{"compound": "reaction Ru(C6H6)(tmm)* → Ru(tmm)* + C6H6* on Ru(0001) precovered with 7.5 NH per nm²", "system": "1.59 nm² cell, tmm: trimethylenemethane", "method": "RPBE//rev-vdW-DF2", "remark": "the layer has a lower arrangement that the search missed; the path may rise further; any barrier to entering the layer is left out; only an estimate, as no saddle converged", "E_TS − E(gas-phase reactant) [eV]": 2.25}
{"compound": "reaction Rh(acac)(cod)* → Rh(cod)* + acac* on Rh(111) precovered with 2.5 CH3 per nm²", "system": "1.57 nm² cell, acac: acetylacetonate, cod: 1,5-cyclooctadiene", "method": "r2SCAN+rVV10//rev-vdW-DF2", "remark": "the same calculation in rev-vdW-DF2 missed its lab check on clean surfaces' barriers; the layer rearranges into a higher form than its reference, and a lower one may exist; the search may have missed a lower arrangement of the layer; any barrier to entering the layer is left out; DFT didn't follow the whole path; the slab's lower magnetic state isn't used", "E_TS − E(gas-phase reactant) [eV]": -2.38}
{"compound": "the reaction AlH3(N(CH3)3)* → AlH2(N(CH3)3)* + H* on Al/Sc-terminated Al3Sc(111) precovered with 2.5 Me-amd per nm²", "system": "2.03 nm² cell, Me-amd: N,N'-dimethylacetamidinate", "method": "rev-vdW-DF2", "remark": "this method missed its lab check on clean surfaces' barriers; the layer rearranges into a higher form than its reference, and a lower one may exist", "E_TS − E(gas-phase reactant) [eV]": -0.99}
{"compound": "reaction SiH3N(CH3)2* → N(CH3)2* + SiH3* on Si-terminated tetragonal MoSi2(112) precovered with 3.6 (Cp) per nm²", "system": "supercell area of 1.65 nm²", "method": "RPBE//rev-vdW-DF2", "remark": "the layer rearranges into a higher form than its reference, and a lower one may exist; the search may have missed a lower arrangement of the layer", "E_TS − E(gas-phase reactant) [eV]": 2.89}
{"compound": "reaction AlH2(dmap)* → AlH(dmap)* + H* on Al/Cu-terminated θ-CuAl2(101)", "system": "dmap: 1-dimethylamino-2-propoxide", "method": "rev-vdW-DF2", "remark": "this method missed its lab check; the path may not begin at the reactant's pose", "E_TS − E(gas-phase reactant) [eV]": -1.46}
{"compound": "elementary step HCl* → Cl* + H* on the (110) surface of CoAl terminated by both Al and Co, pre-covered with 7.7 Cl per nm²", "system": "supercell area of 0.91 nm²", "method": "RPBE//rev-vdW-DF2", "remark": "any barrier to entering the layer is left out; the saddle is mainly another motion than the bond's breaking", "E_TS − E(gas-phase reactant) [eV]": 0.70}
{"compound": "MoOF₄(ads) → MoF₄(ads) + O(ads) on Mo(110) at a CH₃ precoverage of 7.1 nm⁻²", "system": "supercell area of 1.12 nm²", "method": "r2SCAN+rVV10//rev-vdW-DF2", "remark": "the same calculation in rev-vdW-DF2 missed its lab check on clean surfaces' barriers; the layer rearranges into a higher form than its reference, and a lower one may exist; any barrier to entering the layer is left out", "E_TS − E(gas-phase reactant) [eV]": -2.10}
{"compound": "reaction Ir(MeCp)(chd)* → Ir(MeCp)* + chd* on Ir(211) precovered with 1.6 (MeCp) per nm²", "system": "1.82 nm² cell, chd: 1,3-cyclohexadiene", "method": "rev-vdW-DF2", "remark": "this method missed its lab check on clean surfaces' barriers", "E_TS − E(gas-phase reactant) [eV]": -1.86}
{"compound": "the reaction NiCl2* → NiCl* + Cl* on Al/Ni-terminated NiAl(110) precovered with 3.2 CH3CH(CH2)CH3 per nm²", "system": "0.94 nm² cell", "method": "r2SCAN+rVV10//rev-vdW-DF2", "remark": "the same calculation in rev-vdW-DF2 missed its lab check on clean surfaces' barriers; any barrier to entering the layer is left out", "E_TS − E(gas-phase reactant) [eV]": -2.49}
{"compound": "surface reaction SiH₂I₂* → SiH₂I* + I* on silicon-terminated NiSi₂(111) precovered with 1.7 PF₃/nm²", "system": "supercell area of 1.15 nm²", "method": "r2SCAN+rVV10//rev-vdW-DF2", "remark": "the same calculation in rev-vdW-DF2 missed its lab check on clean surfaces' barriers; any barrier to entering the layer is left out; only an estimate, as no saddle converged", "E_TS − E(gas-phase reactant) [eV]": -0.37}
{"compound": "reaction CoCp(CO)2* → Co(CO)2* + (Cp)* on Si-terminated CoSi2(111) precovered with 6.1 Co per nm²", "system": "supercell area of 1.49 nm²", "method": "RPBE//rev-vdW-DF2", "remark": "DFT didn't follow the whole path", "E_TS − E(gas-phase reactant) [eV]": -0.58}
{"compound": "elementary step Al(CH₃)F₂* + * → Al(CH₃)F* + F* on Pt(111)", "method": "r2SCAN+rVV10//rev-vdW-DF2", "remark": "the same calculation in rev-vdW-DF2 missed its lab check; the top lies below the separated reactants or products", "E_TS − E(gas-phase reactant) [eV]": -0.87}
{"compound": "dissociation of adsorbed TiCl₄ into adsorbed TiCl₃ and Cl on the Si-terminated C54-TiSi₂(111) surface precovered with 8.8 CH₃/nm²", "system": "supercell area of 1.36 nm²", "method": "rev-vdW-DF2", "remark": "this method missed its lab check on clean surfaces' barriers; the surface itself rearranges; may include a further rebuilding of the surface", "E_TS − E(gas-phase reactant) [eV]": 1.13}
{"compound": "the reaction SiCl4* → SiCl3* + Cl* on Co/Si-terminated CoSi(100) precovered with 1.3 iPr-amd per nm²", "system": "1.56 nm² cell, iPr-amd: N,N'-diisopropylacetamidinate", "method": "rev-vdW-DF2", "remark": "this method missed its lab check on clean surfaces' barriers; any barrier to entering the layer is left out; DFT didn't follow the whole path", "E_TS − E(gas-phase reactant) [eV]": 0.01}
{"compound": "reaction Pt(CH2CHCH2)2* → Pt(CH2CHCH2)* + CH2CHCH2* on Si-terminated PtSi(011) (axes b < a < c) precovered with 15.8 Si per nm²", "system": "supercell area of 1.58 nm²", "method": "r2SCAN+rVV10//rev-vdW-DF2", "remark": "the same calculation in rev-vdW-DF2 missed its lab check on clean surfaces' barriers; the barrier may be far too high, as the path may not begin at the reactant's lowest pose; the surface itself rearranges; the search may have missed a lower arrangement of the layer", "E_TS − E(gas-phase reactant) [eV]": -2.39}
{"compound": "reaction Ru(acac)2(CO)2* → Ru(acac)2(CO)* + CO* on Al-terminated RuAl(100) precovered with 4.3 C2H5 per nm²", "system": "1.61 nm² cell, acac: acetylacetonate", "method": "RPBE//rev-vdW-DF2", "E_TS − E(gas-phase reactant) [eV]": 5.14}
{"compound": "reaction SiH₃N(CH₃)₂* → SiH₂N(CH₃)₂* + H* on Ni/Si-terminated NiSi(111) precovered with 1.9 (Cp) per nm²", "system": "supercell area of 1.54 nm²", "method": "rev-vdW-DF2", "remark": "this method missed its lab check on clean surfaces' barriers; the saddle has no imaginary mode on a rigid slab; any barrier to entering the layer is left out; the saddle is mainly another motion than the bond's breaking", "E_TS − E(gas-phase reactant) [eV]": -0.62}
{"compound": "reaction Si3H8* → SiH3SiH2* + SiH3* on Ni-terminated δ-Ni2Si(100) (axes b < a < c) precovered with 5.7 CO per nm²", "system": "supercell area of 1.05 nm²", "method": "r2SCAN+rVV10//rev-vdW-DF2", "remark": "the same calculation in rev-vdW-DF2 missed its lab check on clean surfaces' barriers; the barrier may be too high, as the path starts above the reactants' lowest state", "E_TS − E(gas-phase reactant) [eV]": -0.76}
{"compound": "reaction Si3H8* → SiH3SiHSiH3* + H* on Si-terminated IrSi(011) (axes b < a < c) precovered with 4.4 PF3 per nm²", "system": "supercell area of 1.57 nm²", "method": "RPBE//rev-vdW-DF2", "E_TS − E(gas-phase reactant) [eV]": 2.62}
{"compound": "the reaction HCl* → Cl* + H* on Al-terminated Al3Ta(110) precovered with 9.3 C per nm²", "system": "1.4 nm² cell", "method": "optB88-vdW//rev-vdW-DF2", "remark": "the same calculation in rev-vdW-DF2 missed its lab check on clean surfaces' barriers; the layer has a lower arrangement that the search missed; the barrier may be far too high, as the path may not begin at the reactant's lowest pose; the surface itself rearranges; the layer rearranges into a higher form than its reference, and a lower one may exist; the search may have missed a lower arrangement of the layer; may include a further rebuilding of the surface; any barrier to entering the layer is left out", "E_TS − E(gas-phase reactant) [eV]": 0.06}
{"compound": "reaction TiCpCl3* → Ti(cyclo[CCHCHCHCH])Cl3* + H* on Al-terminated Al3Ti(110) precovered with 8.6 Cl per nm²", "system": "supercell area of 1.4 nm²", "method": "r2SCAN+rVV10//rev-vdW-DF2", "remark": "the same calculation in rev-vdW-DF2 missed its lab check on clean surfaces' barriers; the surface itself rearranges; the layer rearranges into a higher form than its reference, and a lower one may exist; may include a further rebuilding of the surface; the layer is metastable", "E_TS − E(gas-phase reactant) [eV]": 1.54}
{"compound": "RhF₆* → RhF₅* + F* step on RhSi(011) with Si termination, MnP prototype, axes b < a < c, and 20.2 Rh per nm² preadsorbed", "system": "supercell area of 1.58 nm²", "method": "r2SCAN+rVV10//rev-vdW-DF2", "remark": "the same calculation in rev-vdW-DF2 missed its lab check on clean surfaces' barriers", "E_TS − E(gas-phase reactant) [eV]": -6.29, "transition-state destabilization relative to the clean surface, both energies referenced to the gas (positive = less stable) [eV]": 0.43}
{"compound": "the reaction TiF4* → TiF3* + F* on Al-terminated γ-TiAl(110) precovered with 3.7 CH3CH(CH2)CH3 per nm²", "system": "1.37 nm² cell", "method": "rev-vdW-DF2", "remark": "this method missed its lab check on clean surfaces' barriers; the surface itself rearranges; may include a further rebuilding of the surface; any barrier to entering the layer is left out", "E_TS − E(gas-phase reactant) [eV]": -0.95}
{"compound": "surface reaction SiH₂I₂* → SiHI₂* + H* on silicon-terminated NbSi₂(10-12) precovered with 3.9 N(CH₃)₂/nm²", "system": "supercell area of 1.53 nm²", "method": "r2SCAN+rVV10//rev-vdW-DF2", "remark": "the same calculation in rev-vdW-DF2 missed its lab check on clean surfaces' barriers; the surface itself rearranges; the layer rearranges into a higher form than its reference, and a lower one may exist; any barrier to entering the layer is left out; only an estimate, as no saddle converged", "E_TS − E(gas-phase reactant) [eV]": -0.06}